Compound	Symmetry	Case	Theory	DD-RSH-CAM energy separation between the deepest defect level and the nearer of the VBM and CBM [eV]
zinc-blende GaN	F-43m	interstitial Co	the study of a defect in DD-RSH-CAM (with r2SCAN's lattice and size correction)	0.57